| Crystal | Symmetry | System | Functional | Total spin population on the Au atoms [electrons] | Total spin population on the N atoms [electrons] | Total spin population on the Si atoms [electrons] |
|---|---|---|---|---|---|---|
| diamond cubic Si | Fd-3m | Au on Si's site next to N on Si's site, charge -1, spin 1/2, about Cs symmetry | hybrid DFT (HSE06) | 0.21 | 0.01 | 0.79 |